{"formula": "Mg₂₄Zn₄CrV₃O₃₂", "sg": "#139", "xc": "r2SCANh", "formation energy [eV/atom]": -2.72}